First-principles data

According to PET-OMAD-S (machine-learned potential), GaB3N4 in P-43m has a volume of 7.1 Å^3/atom.

According to HSE06, the silver rhodium sulfide AgRhS2 in R-3m has a computed energy gap of 1.70 eV.